Q: What does r2SCAN on r2SCAN+rVV10 geometries give for a surface Zn atom (bonded to 3 O, and to O of the adsorbate; 0.1 Å above the adsorbate-free surface's top heavy atom; one of 2 alike) beside the adsorbed product of the step MoO2Cl* → MoO2* + Cl* (earlier: MoO2Cl2 dissociates at its bond to Cl) on bare wurtzite ZnO(10-10) (coverage 0.75 per nm²) (remark: the product may have lower forms)?
A: The atoms-in-molecules (AIM) charge on Zn in the ground state is 1.30 e and the Bader charge of Zn with the core hole (hole charge included) is 1.89 e.

Q: What does r2SCAN on r2SCAN+rVV10 geometries give for a surface Zn atom (bonded to 4 O; 2.6 Å below the adsorbate-free surface's top heavy atom) beside intact adsorbed ZrCl4 on a-InGaZnO4 functionalized with OH at 6.9 groups/nm² (coverage 0.86 per nm²) (remark: one small patch, and a learned potential made the glass; the surface is metastable, as it has a lower form; a bond of the surface opens)?
A: The atoms-in-molecules (AIM) charge on Zn in the ground state is 1.30 e and the Bader charge of Zn with the core hole (hole charge included) is 1.89 e.